* ScRh2Ni in P4/mmm, substitutional Cu impurity at the Ni site, site fraction 1/8: DFT (r2SCAN) ΔE_sub 0.05 eV
* Ba3PtAs4 in C2/m, substitutional Pd impurity at the Pt site, site fraction 1/5: r²SCAN+rVV10 ΔE_sub 0.15 eV
* Al6P5As in C222, Cd substituting for Al (next to 1 As and 3 P), 1 in 24: hybrid DFT (HSE06) (remark: doubtful: it includes the strain energy of another functional's geometry) ΔE_sub 2.53 eV
* RhPt2ZnO6 in Cmmm, substitutional Au impurity at the Pt site, site fraction 1/6: vdW-DF-cx (remark: doubtful: it includes the strain energy of another functional's geometry) ΔE_sub 2.17 eV
* Co2HfSi2 in I4/mmm, Ag substituting for Co, 1 in 10: r²SCAN+rVV10 ΔE_sub 2.62 eV
* NbMo7 in R-3m, substitutional Ta impurity at the Nb site, site fraction 1/4: DFT (LDA) (remark: doubtful: it includes the strain energy of another functional's geometry) ΔE_sub -0.15 eV
* low-temperature triclinic iridium ditelluride, substitutional As impurity at the Te site (site 3 of 5), site fraction 1/30: r²SCAN+SOC (remark: doubtful: it includes the strain energy of another functional's geometry) ΔE_sub 0.30 eV
* blue gold (AuIn2), substitutional Bi impurity at the In site, site fraction 1/16: DFT (r2SCAN) (remark: doubtful) ΔE_sub 0.68 eV
* body-centered cubic vanadium, substitutional Sb impurity, site fraction 1/32: hybrid DFT (HSE06) (remark: doubtful: it includes the strain energy of another functional's geometry) ΔE_sub -1.61 eV
* MnPt3Al2 in P4/mmm, Co substituting for Pt (next to 8 Al and 4 Pt), 1 in 12: PET-OMat-S (machine-learned potential) ΔE_sub 0.67 eV
* WMoSe2Te2 in P-3m1, Nb substituting for W, 1 in 6: r²SCAN+rVV10 ΔE_sub -1.43 eV
* delta3-molybdenum mononitride, substitutional Ag impurity at the Mo site (site 1 of 2), site fraction 1/16: DFT (r2SCAN) ΔE_sub 4.14 eV